Formula, Case, Theory, Remark, Result
"Si0.5Ge0.5(100)-(2×1), with one Cl on each dimer atom", "etch step (*Ge)(*GeCl)(*Si)SiCl + HCl(g) → (*Ge)(*GeCl)SiCl2 + *SiH (HCl breaking the Si-Si back bond), 1.22 nm² cell", HSE06-D3(BJ)//r²SCAN+rVV10, r2SCAN+rVV10 missed its lab check on barriers; one random arrangement of the alloy, reaction barrier with respect to the adsorbed reactant 1.71 eV; E_TS − E_separated reactants 1.54 eV; activation energy of the reverse reaction 1.56 eV; overall energy barrier (largest energy rise from any state to any later state) 1.71 eV
hydroxylated α-cristobalite SiO2(101) with 4.9 single silanols per nm², "reaction O-H* + Ni(acac)2 → O-Ni(acac)* + Hacac (first ligand exchange), 1.63 nm² simulation cell", r²SCAN+rVV10, this method missed its lab check on barriers; a spin crossing wasn't calculated; its electronic state is in doubt, activation energy with respect to the adsorbed reactant 1.05 eV; E_TS − E(separated reactants) -0.34 eV; backward barrier from the adsorbed products 0.32 eV
amorphous HfO2 surface bearing 6.7 OH groups per nm², "reaction O-[C4H12NSi]* + Hf(NEtMe)4 → O-Hf(NEtMe)3* + [C4H12NSi]NEtMe (Hf(NEtMe)4 = tetrakis(ethylmethylamido)hafnium) at a full inhibitor layer of bis(dimethylamino)dimethylsilane (bound by SiMe2(NMe2)2 + H* → SiC4H12N* + C2H7N; 1.7 per nm²), less one molecule per cell,, 1.19 nm² periodic slab model", r²SCAN+rVV10, "not checked against measurements; crowded by its periodic images; from a constrained structure, not a true saddle; one patch of a glass that a learned potential made", energy barrier with respect to the adsorbed state 1.30 eV
bare Mo(110), "reaction C6H5* + H2 → C6H6 + H* at a full inhibitor layer of benzenethiol (bound by PhSH → C6H5* + S* + ½ H2; 2.0 per nm²), 1.54 nm² cell", rev-vdW-DF2//r²SCAN+rVV10, r2SCAN+rVV10 missed its lab check on layers' densities and losses; a lower path may exist; the saddle may be that of another motion, energy barrier with respect to the adsorbed state 0.28 eV; energy of the transition state with respect to the separated reactants 0.20 eV; largest step barrier relative to a minimum on the path 0.72 eV
clean silicon (001) surface with the 2×1 reconstruction, "reaction AsH2C(CH3)3(g) → AsHC(CH3)3* + H* (dissociative adsorption) at facing atoms of two dimer rows (bare Si and bare Si), computational cell spanning 2.36 nm^2", r²SCAN+rVV10, "this method missed its lab check on barriers; a state with two lone dangling bonds may have a lower, spin-polarized form; no saddle was found; the barrier from the intact adsorbed state is unknown", activation barrier (from the start of the path) 0.00 eV
α-AlF3(01-12) at its fivefold site, "ligand transfer F* + SnCl4 → Cl* + SnFCl3, which hands Cl to a top Al atom (originally bonded to 5 F), 1.92 nm² cell", rev-vdW-DF2//r²SCAN+rVV10, r2SCAN+rVV10 missed its lab check on barriers; no saddle was found; the ligand ends on another atom, reaction barrier with respect to the adsorbed reactant 1.78 eV
otherwise clean Si0.75Ge0.25 (001) surface with its 2×1 reconstruction, "reaction Cl* + H* → HCl(g) (recombinative desorption) at the two atoms of one dimer (Si-Cl and Si-H), 2.41 nm² simulation cell", r²SCAN+rVV10, this method missed its lab check on barriers; a higher saddle may lie on the way; one random arrangement of the alloy; the saddle may be that of another motion; the surface rearranged as it relaxed, "activation energy 2.56 eV; reverse activation energy from an intermediate 0.92 eV; overall barrier height, largest energy difference between any state and a later, higher one, counting desorption 2.88 eV"
bare (100) face of TiN, "reaction Mo(cht)(CO)3 → C10H7MoO3* + H* (by C-H scission, on the surface's metal atoms; Mo(cht)(CO)3 = tricarbonyl(cycloheptatriene)molybdenum), 1.16 nm² periodic slab model", r²SCAN+rVV10, this method missed its lab check on barriers; the adsorbed molecule has a nearly broken bond, energy barrier with respect to the adsorbed state 1.60 eV